DFT results

Q: What does BEEF-vdW on rev-vdW-DF2 geometries give for an ordered monolayer of the sulfonic acid C10H5F17O3S (R-SO3H → RSO3* + ½ H2, R = 1H,1H,2H,2H-perfluorodecyl) on bare Ru(0001) (3.17 molecules per nm², 2 per cell) (remark: this kind of calculation missed its lab check; such changes were mostly too negative)?
A: The work-function modification Δϕ due to the coating is -0.60 eV.